Computed values

r2SCAN+rVV10 run on a shorted capacitor of polar (Pca21) Hf0.5Zr0.5O2 (001) between W(110) electrodes, 8 cation planes thick, ordered alloy, bcc W strained to fit the film, single domain, polarization counted from cubic fluorite, with Si in place of all the outermost cations at its top interface, polarized toward the top interface, at the interface that the polarization points toward (remark: not checked against measurements; the film reconstructed here) finished: areal density of contacts from the film's O to the electrode's W = 15.1 per nm², shortest length of contacts from the film's O to the electrode's W = 2.03 Å, mean length of contacts from the film's O to the electrode's W = 2.18 Å, areal density of contacts from the film's Si to the electrode's W = 16.4 per nm², shortest length of contacts from the film's Si to the electrode's W = 2.43 Å, mean length of contacts from the film's Si to the electrode's W = 2.76 Å